First-principles data

tetragonal Ag₁₆Zn₁₅MnF₄₈ [I4/mmm] | r2SCAN meta-GGA | V/N 12.7 Å^3/atom